K2NbBrCl6 in P1
functional: r²SCAN+rVV10 shifted to the HSE06 gap
calculated E_onset − Eg: 0.00 eV
direct absorption edge (α = 10 μm⁻¹): 1.73 eV
α at 589 nm (direct transitions only): 14 per μm
limiting efficiency of a 0.5-micrometre-thick solar cell based on the direct absorption spectrum: 23.5 %

Mg3Cr3O8 in R-3m, no. 166
functional: r²SCAN+U
ωp: 0.56 eV
rms band velocity at the Fermi level: 1.10 ×10⁵ m/s
product of electrical resistivity ρ and carrier mean free path λ: 193 ×10⁻¹⁶ Ω m²
lowest free-carrier plasma energy: 0.53 eV
maximum plasma frequency: 0.60 eV
resistivity–mean free path product along the best axis: 155 ×10⁻¹⁶ Ω m²

Rb6PuO6 in R-3
functional: DFT-r2SCAN
atomic volume: 21.5 Å3/atom

Sr2Au3 in R-3m, no. 166
functional: DFT-r2SCAN
n(Au 5d) per atom summed over filled states: 9.9
centroid of the occupied Au 5d PDOS (EF = 0): -4.48 eV